Simulation summary

RPBE ΔSCF on r²SCAN+rVV10 geometries run on adsorbate-free Co (0001) facet, surface Co atom (bonded to 9 Co, and to I of the adsorbate; 0.1 Å above the adsorbate-free surface's top heavy atom; one of 2 alike) beside intact adsorbed EtI, surface coverage 1.19 nm⁻² (remark: its lab check passed, but had no case like this; at best metastable, as a reacted form is lower; about the mean of a spin-split line) finished: cobalt 2p3/2 core-electron binding energy shift (ΔCEBE) from the same level in the substrate = -0.17 eV
RPBE ΔSCF on r²SCAN+rVV10 geometries run on CoSi2(111) (bare, Si-Co-Si termination), surface Co atom (bonded to 7 Si, and to Ga of the adsorbate; 0.5 Å below the adsorbate-free surface's top heavy atom) beside intact adsorbed GaCl3, surface coverage 0.91 nm⁻² (remark: its lab check passed, but had no case like this; partly dissociated, with a bond stretched by over 18%; at best metastable, as a reacted form is lower) finished: cobalt 2p3/2 core-electron binding energy shift (ΔCEBE) from the same level in the substrate = 0.09 eV